First-principles data

## Br₄Zr (space group P2/c), +1.5% equibiaxial strain in (001)
DFT (LDA) results
total energy per atom referenced to zero strain: 1.262 meV per atom
mean in-plane normal stress in the tension-positive convention: 0.435 GPa

## Ta2O5 (space group Pmmn), -2.25% biaxial strain in the (100) plane, other dimensions held
PET-OMAD-S (machine-learned potential) results
remark: doubtful
total energy per atom referenced to zero strain: 25.76 meV per atom
mean in-plane normal stress in the tension-positive convention: -13.55 GPa

## CoGeNiSi (space group P2₁), +2% biaxial (001) strain at constant perpendicular cell length
PET-MAD-S 1.6 (machine-learned potential) results
total energy per atom referenced to zero strain: 9.920 meV per atom
mean in-plane normal stress in the tension-positive convention: 6.479 GPa

## InO₄ScZn (space group R3m), +1% equibiaxial strain in (0001)
DFT-PBEsol results
total energy per atom referenced to zero strain: 2.293 meV per atom
mean in-plane normal stress in the tension-positive convention: 3.058 GPa

## Hf₃O₉PbSr₂ (space group P4/mmm), sheared by +3.6% between the [100] and [001] axes
MACE-MPA-0 (machine-learned potential) results
total energy per atom referenced to zero strain: 4.486 meV per atom
shear stress: 2.808 GPa

## Co₁₀CuNi (space group P3m1), +1.6% biaxial (0001) strain at constant perpendicular cell length
MACE-MPA-0 (machine-learned potential) results
total energy per atom referenced to zero strain: 7.635 meV per atom
mean in-plane normal stress in the tension-positive convention: 6.610 GPa

## Fe2Co3Ni3 (space group P-4m2), -2.4% biaxial strain in the (001) plane, other dimensions held
MEAM (force field) results
total energy per atom referenced to zero strain: 19.41 meV per atom
mean in-plane normal stress in the tension-positive convention: -12.21 GPa

## Co₄Mn₃ (space group R-3m), -3% equibiaxial strain in (0001)
PET-OMat-S (machine-learned potential) results
total energy per atom referenced to zero strain: 40.87 meV per atom
mean in-plane normal stress in the tension-positive convention: -23.93 GPa

## AgCuF₄ (space group P2₁/c), sheared by +2.4% between the [001] and [010] axes
PBEsol+D3 results
remark: doubtful: it relaxed to a cell whose proportions differ from the given one's by over 8%
total energy per atom referenced to zero strain: 1.104 meV per atom
shear stress: 1.240 GPa

## CdMnS₂ (space group Cm), +0.8% [100] uniaxial strain
PET-OMat-S+D3(BJ) (machine-learned potential) results
total energy per atom referenced to zero strain: 0.184 meV per atom
uniaxial stress σ (positive in tension): 0.329 GPa

## baddeleyite-type O₂Ti, sheared by +4.5% between the [001] and [010] axes
CHGNet 0.3.0 (machine-learned potential) results
total energy per atom referenced to zero strain: 1.736 meV per atom
shear stress: 1.251 GPa

## GeSi2O6 (space group C2), +1% biaxial strain in the (001) plane, other dimensions held
CHGNet 0.3.0+D3(BJ) (machine-learned potential) results
total energy per atom referenced to zero strain: 0.638 meV per atom
mean in-plane normal stress in the tension-positive convention: 0.763 GPa

## Gd2Sn2O7 (space group Fd-3m), -4.5% biaxial strain in the (001) plane, other dimensions held
PET-OMat-S (machine-learned potential) results
total energy per atom referenced to zero strain: 73.06 meV per atom
mean in-plane normal stress in the tension-positive convention: -21.31 GPa

## CGePbTe, two-dimensional structure, biaxially strained in plane by -1%
SevenNet-0 (machine-learned potential) results
total energy per atom referenced to zero strain: 2.534 meV per atom
average in-plane stress (tensile positive): -1.674 N/m

## NbSe₂, two-dimensional structure, biaxially strained in plane by +1%
PET-MAD-S 1.6 (machine-learned potential) results
total energy per atom referenced to zero strain: 2.065 meV per atom
average in-plane stress (tensile positive): 0.926 N/m

## Ba3SrZr2O8 (space group Amm2), +1.5% uniaxial strain along [001]
DFT-PBEsol results
total energy per atom referenced to zero strain: 1.798 meV per atom
uniaxial stress σ (positive in tension): 2.478 GPa

## CuO₂Sn, two-dimensional structure, biaxially strained in plane by +2.25%
PET-OMAD-S (machine-learned potential) results
total energy per atom referenced to zero strain: 11.42 meV per atom
average in-plane stress (tensile positive): 2.149 N/m

## Ge₆SiSn₅ (space group P3m1), +1% equibiaxial strain in (11-20)
DFT-PBEsol results
remark: doubtful
total energy per atom referenced to zero strain: 1.235 meV per atom

## LuZr (space group Cm), -1.6% [010] uniaxial strain
PET-OMAD-S (machine-learned potential) results
total energy per atom referenced to zero strain: 1.655 meV per atom
uniaxial stress σ (positive in tension): -1.397 GPa

## double perovskite Ba₂NbO₆Y, +0.5% equibiaxial strain in (111)
DFT-r2SCAN results
total energy per atom referenced to zero strain: 0.620 meV per atom
mean in-plane normal stress in the tension-positive convention: 1.294 GPa

## CsCl-type BrRb (space group Pm-3m), +1.5% [110] uniaxial strain
DFT-PBEsol results
total energy per atom referenced to zero strain: 0.408 meV per atom
uniaxial stress σ (positive in tension): 0.313 GPa

## InGa4N5 (space group R3m), +3% biaxial strain in the (0001) plane, other dimensions held
PET-OMat-S (machine-learned potential) results
total energy per atom referenced to zero strain: 24.52 meV per atom
mean in-plane normal stress in the tension-positive convention: 9.728 GPa

## La₂O₁₀Ti₃Zn (space group I-4m2), +1.6% biaxial (110) strain at constant perpendicular cell length
PET-OMAD-S (machine-learned potential) results
total energy per atom referenced to zero strain: 5.778 meV per atom
mean in-plane normal stress in the tension-positive convention: 4.589 GPa

## ordered Sn₀.₃Ge₀.₃Si₀.₄ (space group Imm2), +1.5% [010] uniaxial strain, lateral dimensions fixed
GFN1-xTB (tight binding) results
total energy per atom referenced to zero strain: 1.964 meV per atom
uniaxial stress σ (positive in tension): 1.620 GPa

## Al₂GaIn₃N₆ (space group P3m1), +1.6% [11-20] uniaxial strain, lateral dimensions fixed
PET-OMat-S (machine-learned potential) results
total energy per atom referenced to zero strain: 2.641 meV per atom
uniaxial stress σ (positive in tension): 3.826 GPa

## Ba2SI2 (space group Ibam), -1.5% uniaxial strain along [010]
PET-MAD-S 1.6 (machine-learned potential) results
total energy per atom referenced to zero strain: 0.957 meV per atom
uniaxial stress σ (positive in tension): -0.461 GPa

## hexagonal Mg₂Ni, +1.5% biaxial (10-10) strain at constant perpendicular cell length
EAM (force field) results
total energy per atom referenced to zero strain: 3.298 meV per atom
mean in-plane normal stress in the tension-positive convention: 1.747 GPa

## zinc-blende InP (space group F-43m), -3% equibiaxial strain in (001)
CHGNet 0.3.0 (machine-learned potential) results
total energy per atom referenced to zero strain: 5.143 meV per atom
mean in-plane normal stress in the tension-positive convention: -1.009 GPa

## CoNiCu (space group Cm), -2% uniaxial strain along [010]
EAM (force field) results
total energy per atom referenced to zero strain: 3.060 meV per atom
uniaxial stress σ (positive in tension): -4.516 GPa

## 1T-SnSe2 (space group P-3m1), -2% uniaxial strain along [1-100]
PBE+D3(BJ) results
total energy per atom referenced to zero strain: 2.935 meV per atom
uniaxial stress σ (positive in tension): -1.838 GPa

## InMo₃Se₃ (space group P6₃/m), +3% [11-20] uniaxial strain, lateral dimensions fixed
DFT-PBE results
total energy per atom referenced to zero strain: 1.540 meV per atom
uniaxial stress σ (positive in tension): 0.826 GPa

## alpha-quartz O₂Si (space group P3₂21), +1% biaxial (0001) strain at constant perpendicular cell length
LAK results
total energy per atom referenced to zero strain: 0.212 meV per atom
mean in-plane normal stress in the tension-positive convention: 1.018 GPa